First-principles data

Within r2SCAN meta-GGA, the (120) surface of TiFeSi2 (Pbam) is found to have a γ_surf of 2.11 J/m^2.
Ca11CuCo8Ge12O48 (C2) was studied in r2SCAN+U, where its density equals 4.86 g/cc and its E_compound − E_competing phases equals 22 meV/atom.